DFT results

Calculations on monoclinic Ba$_2$NiIn (Cm) with r²SCAN+rVV10 yield a main component V$_{zz}$ of the EFG tensor at Ni of 3.54 ×10²¹ V/m², a nickel electric field gradient (EFG) asymmetry parameter of 0.53, a magnitude of the Ni quadrupole coupling constant of 13.9 MHz, a max. NQR freq. (Ni) of 7.25 MHz, a main component V$_{zz}$ of the EFG tensor at In of -10.0 ×10²¹ V/m² and an indium electric field gradient (EFG) asymmetry parameter of 0.99.
With DFT-r2SCAN, we obtain for NbNiP8 (P-31c) an energy above the hull (EAH) of 16 meV atom⁻¹.
Calculations on triclinic C$_{14}$H$_{18}$N$_4$O$_4$S$_2$ (P$\bar{1}$) with r²SCAN+rVV10 shifted to the HSE06 gap yield an Abbe's number of 9.2.
With DFT-HSE06, we obtain for nitrogen substituting for antimony ($\mathrm{N_{Sb}}$) in half-Heusler TbPtSb (remark: further charges may be stable; 4f levels left out) a transition level ε(0/-1) measured from the VBM of 0.19 eV and a transition level ε(0/-1) measured down from the CBM of 0.62 eV.